Computed values

Calculations on Zn$_{2}$Cd$_{4}$Se$_{3}$STe$_{2}$ (Cm, #8) with MACE-MPA-0 (machine-learned potential) yield a volume of 30 Å³/atom.

Calculations on Sc$_{2}$Sb$_{2}$Se$_{3}$S$_{3}$ (Pm, #6) with rVV10 yield a volume of 26 Å³/atom.

With r²SCAN, we obtain for Y2Pd2Cu3 (C2/m) a volume of 18 Å³/atom.

Calculations on SnBaSO$_{2}$ (P4/mmm, #123) with GGA-PBEsol yield a volume of 18 Å³/atom.

With PET-OMAD-S (machine-learned potential), we obtain for the Ti-Ir compound Ti$_{4}$Ir$_{3}$ (P6$_{3}$/m, #176) a volume of 15 Å³/atom.

With GGA-PBEsol, we obtain for KLuO$_{2}$ (potassium lutetium oxide) (R$\bar{3}$m, #166) a volume of 15 Å³/atom.

Calculations on the Sc-Ru-Ga-Al compound Sc$_{3}$RuGa$_{2}$Al$_{3}$ (P$\bar{6}$2m, #189) with PET-MAD-S 1.6 (machine-learned potential) yield a volume of 17 Å³/atom.

With PET-MAD-S 1.6 (machine-learned potential), we obtain for CdBaSbBr (C2/m, #12) (remark: doubtful) a volume of 35 Å³/atom.

Calculations on the Ta-Cr compound Ta$_{3}$Cr (Fm$\bar{3}$m, #225) with r²SCAN yield a volume of 16 Å³/atom.

With SevenNet-l3i5+D3(BJ) (machine-learned potential), we obtain for Cs$_{2}$ClF (P4/mmm, #123) a volume of 36 Å³/atom.

Calculations on BaRuAs (barium ruthenium arsenide) (P4/nmm, #129) with HISS yield a volume of 29 Å³/atom.

Calculations on Al$_{5}$InPAs$_{5}$ (Cm, #8) with PET-OMat-S (machine-learned potential) yield a volume of 24 Å³/atom.

Calculations on K$_{2}$TeI$_{3}$Br (Fmm2, #42) with HSE06 yield a volume of 44 Å³/atom.

With r²SCAN+rVV10, we obtain for γ-MoC (P-6m2) a volume of 10 Å³/atom.

Calculations on Ti$_{2}$ZrHfS$_{4}$Se$_{4}$ (C2/m, #12) with rev-vdW-DF2 yield a volume of 22 Å³/atom.

With GGA-PBEsol, we obtain for Cu2CdSiTe4 (Fmm2) a volume of 27 Å³/atom.